Compound; Space group; Case; Method; Remark; Result
ordered CuInTe₀.₅S₁.₅; C2; point defect Sn_In; r2SCAN with HSE06 band edges; -; emission bandwidth at 300 K for hole capture by a center of charge 0 0.33 eV
Ca₂SiB₂O₇; P4̄2₁m; point defect Be_B; r2SCAN with HSE06 band edges; further charges may be stable; emission FWHM at 300 K for electron capture in charge state 0 0.76 eV
Sr₃Ga₄O₉; P1̄; point defect Li_Sr, site 2i at 0.06 0.05 0.19; DD-RSH-CAM; -; emission FWHM at 300 K for electron capture in charge state 0 0.71 eV
CdZnSe2; I-42d; Cd vacancy; r2SCAN+rVV10 with HSE06 band edges; further charges may be stable; emission FWHM at 300 K for electron capture in charge state -1 0.35 eV
perovskite strontium hafnium sulfide; -; point defect Hfᵢ; r2SCAN with HSE06 band edges; further charges may be stable; emission bandwidth at 300 K for hole capture by a center of charge +3 0.40 eV
boron carbide (B₄C); Cm; point defect As_C, site 2a at 0.2 0 0.99; r2SCAN with HSE06 band edges; -; emission bandwidth at 300 K for hole capture by a center of charge -1 0.52 eV
Y₂Ba₂O₅; C2/m; yttrium-site manganese; r2SCAN with HSE06 band edges; further charges may be stable; emission bandwidth at 300 K for hole capture by a center of charge -1 0.68 eV
arsenic triselenide (As₂Se₃); C2/m; point defect Ge_As, site 4i at 0.3 0 0.86; DD-RSH-CAM; -; emission bandwidth at 300 K for hole capture by a center of charge -1 0.26 eV
Fr₂ZrW₃O₁₂; C2; point defect Zrᵢ; r2SCAN with HSE06 band edges; -; emission bandwidth at 300 K for hole capture by a center of charge +3 0.51 eV
AuInS; P2₁/c; point defect Cr_In; r2SCAN with HSE06 band edges; further charges may be stable; emission bandwidth at 300 K for hole capture by a center of charge -1 0.25 eV
Sr₂P₂S₆; P2₁/c; point defect As_S, site 4e at 0.28 0.69 0.96; r2SCAN with HSE06 band edges; -; emission FWHM at 300 K for electron capture in charge state 0 0.44 eV
ekanite (Ca₂ThSi₈O₂₀); -; point defect Nb_Th; r2SCAN with HSE06 band edges; -; emission FWHM at 300 K for electron capture in charge state +1 0.73 eV